At the HSE06 level, K2OsCOBr5(011) [Pnma, No. 62] (O-terminated, with KBr beneath, from the bulk band edges) shows an EA of 4.63 eV.
At the r2SCAN+rVV10 level, a (011)-oriented surface of erbium cobalt bromide Er6CoBr10 [P-1, No. 2] (Br-terminated, with Br (out of ErBr), Br, Er (out of ErBr), Er and ErBr beneath) (remark: 4f levels left out) shows an isotropic surface stress f (tensile positive) of 0.0 N/m.
According to r2SCAN+U, a (010)-oriented surface of cesium vanadium fluoride CsVF4 [P2/c, No. 13] (Cs-terminated, with Cs and 4 F beneath) has a change in distance of the outermost Cs atoms from the slab midplane on relaxation of -0.81 Å.
At the r2SCAN with HSE06 band edges level, a vacancy on the O sublattice in aluminum vanadium oxide AlVO4 [C2/m, No. 12] (site 4i at 0.14 0 0.01) (remark: further charges may be stable) shows a (+/2+) charge transition level above the VBM of 2.45 eV and a (+/2+) charge transition level below the CBM of 1.42 eV.
At the r2SCAN+rVV10 with HSE06 band edges level, Se on Hg's site in MgHg2Se3 [Imm2] (in the growth that favours it most) (remark: further charges may be stable) shows a charge-state +2 formation energy (EF at the VB maximum) of 0.93 eV, a charge-state +1 formation energy (EF at the VB maximum) of 1.15 eV and a charge-state 0 formation energy (EF at the VB maximum) of 1.51 eV.
At the r²SCAN level, intermetallic DyZn12(110) [I4/mmm, No. 139] (terminated by a half-occupied layer of Zn, with DyZn2 beneath) shows an E_vac − EF of 4.12 eV.
At the r²SCAN level, intermetallic NbCoRuRh [Pmmm, No. 47] shows a closest Co–Ru contact distance of 2.67 Å and a closest Nb–Rh contact distance of 2.67 Å.
According to HSE06, Ti(H2PO4)(PO4) [P21/c] has a calculated Eg (monolayer) of 4.62 eV.